Computed values

We ran DFT-PBEsol on the band of the bend of CH bonded to two C and two Mo (mixed with the C-C stretch of CH bonded to two C and two Mo; C-C stretch of CH bonded to two C and Mo; the 2nd highest in wavenumber of 7 such; one mode per cell) at the reacting site before the step C5H5* + H* → CpH (earlier: CpH dissociates at a bond to H) on clean Mo(110) surface (1.1 nm² supercell) (remark: not checked against measurements) and found that its surface-normal component of the infrared intensity per cell is 0.0 km/mol.

When a C atom (in C8H17N2Ni; bonded to H, N and 2 C; C-N 1.46 Å, C-C 1.52 to 1.53 Å) of the adsorbed product of the step O-H* + Ni(iPr-amd)2 → O-Ni(iPr-amd)* + HiPr-amd (iPr-amd = N,N'-diisopropylacetamidinato) on silanol-terminated SiO2 (α-cristobalite, (101) face) with 4.9 single ≡Si–OH sites per nm² (surface coverage 0.61 nm⁻²) is calculated with r2SCAN on r2SCAN+rVV10 geometries (remark: the product may have lower forms), the ground-state partial charge on C from Bader analysis is 0.40 e, the Bader charge of C with the core hole (hole charge included) is -0.72 e and the ΔN_Bader of the adsorbate (core-hole state minus ground state, overestimates charge transfer) is 0.11.

When CH3CH(CH3)OH* dissociation to CH3CH(CH3)O* and H* on the Ir(111) surface at a Cp precoverage of 1.9 nm⁻² (1.61 nm² surface supercell) is calculated with rev-vdW-DF2 (remark: this method missed its lab check on clean surfaces' barriers; the layer has a lower arrangement that the search missed), the E_a from the adsorbed reactant is 0.59 eV.

We ran PBEsol ΔSCF on r2SCAN+rVV10 geometries on a C atom (bonded to H, 2 C and Co, and to Ru of the surface; one of 4 alike) of intact adsorbed CoCp2 on clean Ru(0001) surface (surface coverage 0.99 nm⁻²) (remark: not checked against measurements; may be in another magnetic state) and found that its shift in C 1s core ionisation energy (binding energy plus adsorbate-free surface work function) relative to carbon attached to 4 H in CH4 gas is -0.84 eV.

We ran r2SCAN ΔSCF on an O atom (neighbours Zn at 1.95 Å (which has 3 O), Zn at 1.99 Å (4 O), Ga at 2.06 Å (5 O), Zn at 2.11 Å (5 O); 2.63 Å from the defect) at an O vacancy (charge +2; the missing O was bonded to 4 Zn; nearest metals Zn at 2.2 Å, Zn at 2.6 Å, Zn at 2.8 Å, Ga at 3.1 Å and Zn at 3.3 Å) in a-Ga-Zn-O (cation ratio Ga:Zn = 1:2) (remark: not checked against measurements; a learned potential made the glass; includes a lasting rearrangement of the glass; without the cell's charged background, about 0.2 eV higher per unit of positive charge) and found that its O 1s core-level binding energy shift relative to the O average in the defect-free film is 0.06 eV.

We ran LAK on r2SCAN geometries on an O atom (bonded to 2 In, 1 Ga and 1 Zn; to 2 In and 1 Zn without the defect; 2.53 Å from the defect) at interstitial H (charge -1; as H on metal; nearest metals Zn at 1.6 Å, In at 1.9 Å, Ga at 2.8 Å, In at 2.9 Å and Ga at 3.0 Å) in amorphous In-Ga-Zn-O (In:Ga:Zn = 4:1:1) (remark: such values missed their lab check; a learned potential made the glass; usually not the lowest form at this charge; includes a lasting rearrangement of the glass) and found that its ¹⁷O NMR quadrupolar coupling parameter C_Q is -1.77 MHz.

When wurtzite GaN with 4.17% Sr and 4.17% Ge on the cation sublattice (zero stress, single Ga44Sr2Ge2N48 SQS, lowest-energy unconstrained switching path found, 48 f.u. reversed) is calculated with DFT-PBEsol (remark: not checked against measurements), the polarization reversal barrier is 101.7 meV per formula unit.

We ran DFT-PBEsol on the non-close-packed step running along [11-2] on the (111) surface of cubic Ni [Fm-3m] (stepped (354) face without reconstruction, monolayer steps, 9.8 Å terrace width, 11-coordinate Ni atom counting bonds up to 2.94 Å) and found that its z − z_bulk (z along the outward normal of the vicinal surface) is 0.03 angstrom, its average bond length change relative to bulk is -0.2 %, its centre of gravity of the occupied d states referenced to the Fermi energy is -2.01 eV and its site-resolved magnetic moment is 0.64 μ_B.

When Y on the Hf site next to Zr on the Hf site in ferroelectric orthorhombic HfO2 (charge 0, spin 1/2, about C1 symmetry, nucleus: Y with 7 O at 2.15 to 2.43 Å, part of the defect, 4.67 Å from the atom with the most spin) is calculated with hybrid DFT (HSE06) (remark: the electron may be partly the host's own; the isotropic part lacks core polarization), the smallest-magnitude principal value of the ⁸⁹Y hyperfine tensor is -0.98 MHz, the intermediate-magnitude principal value of the ⁸⁹Y hyperfine tensor is -1.02 MHz and the ⁸⁹Y hyperfine A-tensor eigenvalue of largest magnitude is -5.87 MHz.

When a Zn atom (bonded to 4 O; 3.44 Å from the defect) at an O vacancy with one H 2.5 Å away (charge -1; as H on metal; the missing O was bonded to 2 In and 2 Zn; the metals nearest to the vacant site are In at 1.6 Å, In at 1.9 Å, In at 2.5 Å, Zn at 2.5 Å and Zn at 2.8 Å) in amorphous In-Ga-Zn oxide (In:Ga:Zn = 5:1:6) is calculated with LAK on r2SCAN geometries (remark: such values missed their lab check; a learned potential made the glass; it may ionize in a larger cell; metals trap two of the electrons, and in HSE06 such forms are almost never as stable as charge +1; includes a lasting rearrangement of the glass; the sign means little, as η is near 1), the ⁶⁷Zn quadrupolar coupling constant C_Q is 14.7 MHz.

When O_i point defect near the interface of a-HfO2 on a-InGaZnO4 (3.2 Å into the amorphous HfO2 from interface 2, bonded to 1 Hf + 1 O at charge +2, bonded to 1 Ga + 2 In + 1 Zn at charge -2) is calculated with TASK (remark: one site in one model; one charge is only metastable; the glass itself may hold the carrier; the defect moves or rebonds away from this site; not converged with the cell's size; its depth differs with its charge; the same calculation in HSE06 missed its lab check), the +2/0 CTL referenced to the VBM of amorphous InGaZnO4 is -0.03 eV and the -1/-2 CTL referenced to the VBM of amorphous InGaZnO4 is -0.07 eV.

We ran r2SCAN with HSE06 band edges on Pt on Al's site in YAl3N4 [Cm] (an ordered alloy, on the 2a site with 4 N neighbours at a mean 1.95 Å, with the pure elements as reservoirs) (remark: not checked against measurements) and found that its defect formation energy with E_F halfway between the VBM and CBM is 6.04 eV and its favoured charge state with the Fermi energy at the middle of the band gap is 0.00 e.

When the Al recoil in cubic AlSb [F-43m] (4-fold coordinated by Sb, 144 atoms in the cell, 0 K, knock-on direction ≈3° from [-1-1-1] and 68° from an outward bond vector, Sb atom 4.6 Å ahead and 2.3 Å off that line, one run with recoil energy 24.8 eV) is calculated with r2SCAN molecular dynamics (remark: may depend on the cell's size, as an interstitial ended nearer an image of its vacancy), the final number of aluminum vacancies (V_Al) is 1, the final number of antimony vacancies (V_Sb) is 0.00, the number of surviving interstitials, off-site atoms and antisites is 1, the number of same-species replacements is 1 and the final distance of the primary recoil atom from its original lattice site is 2.7 angstrom.

When a Pca2_1 ZrO2 (101) slab in vacuum (4 cation layers) (polarization along c, 1 OH⁻ adsorbed on the positive surface and 1 H⁺ on the negative surface per 37 Å² cell) is calculated with LDA on r2SCAN+rVV10 geometries (remark: not checked against measurements; the bare film is only metastable), the ΔE_rxn per pair of charges added to the faces (clean-slab reference, H2O consumed, exothermic if negative) is -2.562 eV.

We ran DFT (r2SCAN) on an O atom (of a hydroxyl; neighbours Ga at 1.99 Å (which has 6 O), In at 2.21 Å (5 O), In at 2.51 Å (6 O); H at 0.982 Å; 0.98 Å from the defect) at interstitial H (charge +1; as a hydroxyl; nearest metals Ga at 2.4 Å, In at 2.6 Å, In at 2.7 Å, Zn at 2.8 Å and In at 3.0 Å) in amorphous In-Ga-Zn-O (In:Ga:Zn = 3:1:1) (remark: not checked against measurements; a learned potential made the glass; without the cell's charged background, about 0.2 eV higher per unit of positive charge; with the core hole its sign may differ) and found that its O 1s BE shift (initial state only) vs. mean O BE of the defect-free film is 1.01 eV and its initial-state oxygen 1s core-electron binding energy minus that of the same atom without the defect is 1.16 eV.

We ran r2SCAN+rVV10 on the reaction HI(g) → I(surface) + 1/2 H2(g) on clean p(2×2)-reconstructed Si(100) surface with asymmetric (buckled) dimers after uptake of 10.2 I atoms/nm² (surface unit cell of 1.18 nm²) (remark: this method missed its lab check on metals; a rebuilt layer, which a real surface needn't reach) and found that its integral reaction energy at this coverage, averaged from zero coverage is -1.27 eV.

We ran ωB97X-D3(BJ) on the reactant complex of the gas-phase abstraction Al(CH3CH(CH3)O)(CH3)2 + H → Al(CH3CH(CH3)O)(CH2)(CH3) + H2 (spin multiplicity 2) and found that its carbon–hydrogen distance for the bond that the reaction cleaves is 1.09 angstrom, its Mayer bond order (MBO) of the C–H bond cleaved during the reaction is 0.95, its H–H distance (bond formed in the reaction) is 2.98 angstrom and its bond order (Mayer) of the H-H bond created by the reaction is 0.00.

When SiH3NMe2 adsorbate on the bare Cu(110) surface (coverage 0.93 per nm², reacted: split into SiC2H8N (on Cu) and H (on Cu), 1 Si-H bond opened) is calculated with r2SCAN+rVV10 (remark: this method missed its lab check; other products may be lower), the reaction energy for chemisorption from the gas, with reaction at the surface (negative = exothermic) is -2.16 eV.

We ran a collision-limit estimate on ωB97M(2)//PBE0-D3(BJ) with Lindemann falloff on the gas-phase reaction CH2CHNCCH2 → CH2CN + CH2CH (remark: not checked against measurements) and found that its log₁₀ k_ub (s⁻¹), upper bound at T = 300 °C and p(N2) = 100 Pa is -7.2.

When a single Mo atom adsorbed on the Au(111) surface at a biaxial tensile strain of 1.5% is calculated with r2SCAN+rVV10, the distance to the closest Au atom at the energetically most favorable site is 2.71 angstrom, the height h at the preferred adsorption site, above the top atom of the clean surface is 1.99 angstrom, the Bader partial charge at the energetically preferred site is 0.70 e, the adatom spin moment magnitude (Hirshfeld) at the preferred adsorption site is 4.12 μ_B and the hcp−fcc hollow-site energy difference is 0.038 eV.

We ran hybrid DFT (HSE06) on a Si vacancy with added 3 H near the interface of SiO2 on the polar faces of 4H-SiC (0.7 Å into the 4H-SiC from interface 1, the Si face, (0001), of 4H-SiC against SiO2) (remark: one site in one model) and found that its total spin magnetisation in charge state 0 is 1 μ_B and its Hirshfeld spin on the main spin-bearing atom, C, q = 0 is 0.59 μ_B.

We ran RPBE//rev-vdW-DF2 on acac adsorbed on Al-terminated Ni2Al3(10-11) (acac: acetylacetonate) (remark: the same calculation in rev-vdW-DF2 missed its lab check) and found that its formation energy (gas-phase references: CH4, H2O, H2) is 4.37 eV.

When SrTiO3 (perovskite, 8 f.u.) with 1 Bi-for-Sr and 1 Na-for-Sr substitutions (energetically preferred among sampled configurations, mechanically free, P1 structure) is calculated with HSE06 on r2SCAN+rVV10 geometries (remark: not checked against measurements; functionals give different space groups), the calculated bandgap energy is 3.57 eV.

When vacancy-mediated Co diffusion in tetragonal MoSi2 [I4/mmm] (substitutional on the Si site, paired with a Si vacancy, chemical potentials limited by the elemental phases or spontaneous vacancy formation, competing compounds neglected) is calculated with DFT (r2SCAN) (remark: this method missed its lab check; may not be converged with the cell's size; an upper bound; diffusion in real samples may be far faster), the Q with thermal equilibrium vacancies (Mo-rich limit) is 2.43 eV and the Q with thermal equilibrium vacancies (Si-rich limit) is 3.13 eV.

When gaseous SnCl(OH)2 (name: chlorodihydroxotin) is calculated with G0W0@ωB97X-D3(BJ)//ωB97X-D3(BJ) (remark: not checked against measurements), the electron binding energy of occupied level 1, numbered downward from the highest with degenerate levels taken together is 9.5 eV, the electron binding energy of occupied level 2, numbered downward from the highest with degenerate levels taken together is 11.8 eV, the electron binding energy of occupied level 3, numbered downward from the highest with degenerate levels taken together is 11.8 eV, the electron binding energy of occupied level 4, numbered downward from the highest with degenerate levels taken together is 12.2 eV, the electron binding energy of occupied level 5, numbered downward from the highest with degenerate levels taken together is 12.2 eV and the electron binding energy of occupied level 6, numbered downward from the highest with degenerate levels taken together is 12.6 eV.

We ran DD-PBE0 on HSE06 geometries on Pd on the Al site in α-Al2O3 [R-3c] (charge 0, spin 1/2, about C1 symmetry, nucleus: O with 4 Al at 1.85 to 1.98 Å, 4.7 Å from the atom with the most spin) and found that its isotropic part of the ¹⁷O hyperfine tensor is -3.40 MHz, its axial component of the ¹⁷O hyperfine tensor, (A∥ − A_iso)/2 is -1.26 MHz, its ¹⁷O quadrupole coupling constant is 2.82 MHz and its spin density integrated over the atom's Voronoi cell is 0.007 electrons.

We ran ωB97X-D3(BJ) on an intermediate of the gas-phase ligand exchange Ti(N(CH3)2)2Cl2 + SiH2Cl2 → Ti(N(CH3)2)Cl3 + SiH2ClN(CH3)2 (2S+1 = 1, both reactant-side and product-side bonds present) and found that its titanium–nitrogen distance for the bond that the reaction cleaves is 2.05 angstrom, its Mayer bond order (MBO) of the Ti–N bond cleaved during the reaction is 0.65, its silicon–chlorine distance for the bond that the reaction cleaves is 2.16 angstrom, its Mayer bond order (MBO) of the Si–Cl bond cleaved during the reaction is 0.82, its Ti-Cl bond distance (bond that forms during the reaction) is 2.58 angstrom and its Mayer bond order for the titanium–chlorine bond established in the course of the reaction is 0.48.

We ran PBEsol on r2SCAN geometries on Bi on Hf's site in HfN [Fm-3m] (rich limits set by the pure elements or spontaneous vacancies, ignoring other compounds) (remark: not checked against measurements) and found that its Bi impurity formation energy in the Hf-rich limit, referenced to bulk Bi is 7.36 eV and its Bi impurity formation energy in the N-rich limit, referenced to bulk Bi is 5.46 eV.

When bulk diffusion of Al in fcc Rh is calculated with DFT (r2SCAN) (remark: this method missed its lab check), the relative energy of substitutional Al, referenced to the most stable Al state there is 0.00 eV and the energy of the Al_Rh–V_Rh pair relative to the most stable Al state there is 1.77 eV.

We ran DFT (r2SCAN) on monoclinic ZrO2 (P21/c) alloyed with Mg and Mo at 6.25% and 6.25% of the metal sites, respectively (0 GPa, Zr28Mg2Mo2O64 quasirandom supercell, single configuration) (remark: not checked against measurements) and found that its energy relative to the polar o-phase (Pca2_1) is -40.6 meV per formula unit.

We ran CCSD(T)//ωB97X-D3(BJ) on the gas-phase dissociative electron attachment e⁻ + AlMe2(NEt2) → AlMe(NEt2)⁻ + CH3 (remark: not checked against measurements) and found that its 0 K thermochemical threshold energy is 2.47 eV.

We ran B3LYP-D4/C-PCM on the first transition state in the aqueous cleavage of the W-N bond of WO2(OH)-NHWO2OH (a cluster model of the oxidised surface of a nitride of W) by H3PO4 (3 further explicit waters, etchant at 1 mol/L, a path on which the metal first binds the new group; at this point: W-O forms and H transfer) and found that its W–N_LG distance (LG: leaving group) is 2.215 angstrom, its magnitude of the imaginary wavenumber is 48 1/cm, its incipient W–O bond length is 2.781 angstrom and its angle between the forming bond and the leaving-group bond is 94 °.